Computed values

| crystal | symmetry | case | method | remark | result |
|---|---|---|---|---|---|
| Ga4S4TeSe | Imm2 | - | LDA | doubtful: it includes the strain energy of another functional's geometry | formation energy per atom -0.63 eV atom⁻¹ |
| HgZnCdSe3 | Cc | +2% uniaxial strain parallel to [010] | r²SCAN+D3(BJ)-ATM | - | average volume per atom 26.6 Å^3/atom |
| PdCu4 | I4/m | +1.5% uniaxial strain parallel to [001] | MACE-MPA-0 (machine-learned potential) | - | lowest zone-center optical phonon frequency (negative if imaginary) 130.2 cm^-1 |
| IrB2 | Pmmn | - | PBEsol | - | formation energy per atom -0.12 eV atom⁻¹ |
| WReSSe3 | Pmn2_1 | - | rVV10 | - | lowest zone-center optical phonon frequency (negative if imaginary) 20.85 cm^-1 |
| PbMg4SeTe4 | I4/mmm | at 4 GPa | PBEsol | doubtful | low-frequency dielectric constant 26.3 |
| powellite (CaMoO4) | - | +2% uniaxial deformation along [001], cell otherwise fixed | r²SCAN+rVV10 | - | strain energy 1.727 meV/atom; uniaxial stress (tension positive) 2.599 GPa |
| CdAu5Al | P4/mmm | - | LDA | doubtful: it includes the strain energy of another functional's geometry | formation energy per atom -0.20 eV atom⁻¹ |